First-principles data

Task: estimate the r2SCAN result for the (001) surface plane of manganese rhodium hydride (Mn2Rh2H) [Cmce, orthorhombic].
Answer: surface energy σ 1.56 J m⁻²

Q: What does r2SCAN give for the (201) surface plane of Nb-Mn-Sn compound Nb12Mn3Sn [Fm-3, cubic]?
A: The surface energy σ is 2.34 J m⁻².

Q: What does r2SCAN give for the (10-13) surface of Li2Mg3VMo6N12 [P-31m]?
A: The surface energy σ is 2.58 J m⁻².

Q: What does r2SCAN give for the (213) surface plane of Fe-Pd-Au compound FePd2Au [I4/mmm, tetragonal]?
A: The surface energy σ is 1.61 J m⁻².

Task: estimate the r2SCAN result for the (211) surface plane of Zr2(BO4)(PO4) [I-4, tetragonal].
Answer: surface energy σ 0.81 J m⁻²

Q: What does r2SCAN+U+rVV10 give for the (110) surface of Cs3MnCl5 [I4/mcm]?
A: The surface energy σ is 0.28 J m⁻².

Task: estimate the r2SCAN result for the (10-17) surface plane of Ta-Mn-Co compound Ta2Mn3Co [R-3m, rhombohedral].
Answer: surface energy σ 2.95 J m⁻²

Task: estimate the r2SCAN result for the (001) surface plane of bismuth zirconium oxide (BiZr2O2) [I4/mmm, tetragonal].
Answer: surface energy σ 0.89 J m⁻²

Q: What does r2SCAN give for LuMg(NO3)5 (1-11) [P1, triclinic]?
A: The surface energy σ is 0.23 J m⁻².

Task: estimate the r2SCAN result for the (01-12) surface plane of Sc2O3 (scandium(III) oxide) [R-3c, rhombohedral].
Answer: surface energy σ 1.35 J m⁻²

Task: estimate the r2SCAN result for K4AgTeS2 (10-2) [C2, monoclinic].
Answer: surface energy σ 0.32 J m⁻²

Task: estimate the r2SCAN result for the (101) surface plane of cobalt nickel boride (Co2NiB2) [Cmmm, orthorhombic].
Answer: surface energy σ 2.14 J m⁻²

Task: estimate the r2SCAN result for the (011) surface plane of Cs-Sr-Hg-Bi compound Cs2SrHgBi2 [Pmc21, orthorhombic] (remark: may be polar).
Answer: surface energy σ 0.25 J m⁻²

Q: What does r2SCAN+rVV10 give for the (101) surface plane of lithium molybdenum cobalt germanide (LiMo4Co5Ge5) [I-4, tetragonal] (non-spin-polarized) (remark: may be polar)?
A: The surface energy σ is 2.66 J m⁻².

Task: estimate the r2SCAN+rVV10 result for Ac2O2Se (102) [Pnma, orthorhombic].
Answer: surface energy σ 1.01 J m⁻²

Task: estimate the r2SCAN result for the (3-2-12) surface plane of Fe-Co-Rh compound Fe7CoRh6 [R-3, rhombohedral].
Answer: surface energy σ 2.14 J m⁻²

Task: estimate the r2SCAN+rVV10 result for Mg2SiSe4 (121) [I-4, tetragonal].
Answer: surface energy σ 0.68 J m⁻²

Q: What does r2SCAN give for the (11-22) surface plane of zirconium titanium manganese silicide (ZrTi3Mn6Si2) [P3m1, trigonal]?
A: The surface energy σ is 2.09 J m⁻².

Task: estimate the r2SCAN result for the (100) surface plane of barium calcium oxide (Ba3CaO4) [Amm2, orthorhombic].
Answer: surface energy σ 0.38 J m⁻²

Task: estimate the r2SCAN result for the (21-31) surface plane of yttrium iron silicide (YFe3Si2) [P6/mmm, hexagonal].
Answer: surface energy σ 1.98 J m⁻²

Task: estimate the r2SCAN result for the (10-13) surface plane of yttrium zirconium bismuth selenide (Y2ZrBi2Se) [P63/mmc, hexagonal].
Answer: surface energy σ 0.88 J m⁻²

Q: What does r2SCAN give for the (11-23) surface plane of strontium tin nitride (SrSnN2) [R-3m, rhombohedral]?
A: The surface energy σ is 0.88 J m⁻².

Q: What does r2SCAN give for the (211) surface plane of Ti-Mo-Fe compound TiMoFe4 [F-43m, cubic]?
A: The surface energy σ is 2.67 J m⁻².

Task: estimate the r2SCAN result for beta-trilithium phosphate (230).
Answer: surface energy σ 0.59 J m⁻²

Task: estimate the r2SCAN result for the (113) surface plane of Ta-Ni-Ga compound TaNi9Ga2 [P4/mmm, tetragonal].
Answer: surface energy σ 2.16 J m⁻²

Q: What does r2SCAN+rVV10 give for Mn5TeCl9 (0001) [P-3m1, trigonal] (another termination)?
A: The surface energy σ is 0.12 J m⁻².

Q: What does r2SCAN give for FePTe (31-1) [P21/c, monoclinic] (non-spin-polarized)?
A: The surface energy σ is 1.14 J m⁻².

Q: What does r2SCAN give for the (110) surface plane of Ge (germanium)?
A: The surface energy σ is 1.21 J m⁻².
Experimentally, Ge (Fd-3m) has a surface energy of 1.06 J/m² ({111} implied).

Q: What does r2SCAN give for the (210) surface plane of Sc-Ni-Cu compound Sc2NiCu [P21/m, monoclinic] (non-spin-polarized)?
A: The surface energy σ is 1.45 J m⁻².

Task: estimate the r2SCAN+rVV10 result for the (100) surface of NaAsSe2 [Pc] (remark: may be polar).
Answer: surface energy σ 0.27 J m⁻²

Q: What does r2SCAN+rVV10 give for the (141) surface plane of Li-Ga-Bi compound Li3GaBi2 [Ibam, orthorhombic]?
A: The surface energy σ is 0.45 J m⁻².

Task: estimate the r2SCAN+rVV10 result for the (010) surface plane of cesium calcium telluride (Cs2CaTe2) [Ibam, orthorhombic].
Answer: surface energy σ 0.19 J m⁻²